DFT results

[ωB97M-V//r2SCAN+rVV10] amorphous ZrF₄ model, reaction Zr* + 4 F* + 3 Ga(NMe2)3(g) → Zr vacancy + ZrF(NMe2)3(g) + 3 GaF(NMe2)2(g) at a top Zr atom (originally bonded to 6 F), 1.39 nm² slab cell (remark: r2SCAN+rVV10 missed its lab check on which materials etch; one site of one small amorphous model): overall reaction energy per atom removed = 4.46 eV
[ωB97M-V//r2SCAN+rVV10] CoCl2(10-14), reaction Co* + 2 Cl* + Hdmae(g) → Co vacancy + CoCl(dmae)(g) + HCl(g) (dmae = 2-dimethylaminoethoxide) at a top Co atom (originally bonded to 5 Cl), 1.49 nm² cell (remark: r2SCAN+rVV10 missed its lab check on which materials etch; its electronic state is in doubt): overall reaction energy per atom removed = 3.07 eV
[rev-vdW-DF2//r2SCAN+rVV10] solid CuCl₂ (C2/m), etch reaction CuCl2(s) + 2 iPrOH(g) → Cu(OiPr)2(g) + 2 HCl(g) (remark: only r2SCAN+rVV10 has a lab check's verdict): overall reaction energy per atom removed = 2.71 eV
[HSE06-D3(BJ)//r2SCAN+rVV10] clean (111) surface of Cu₂O, reaction Cu* + HCl(g) + NH3(g) → Cu vacancy holding 1 H + CuCl(NH3)(g) at a top Cu atom (originally bonded to 1 O), 1.24 nm² slab cell (remark: not checked against measurements; its electronic state is in doubt): overall reaction energy per atom removed = 0.43 eV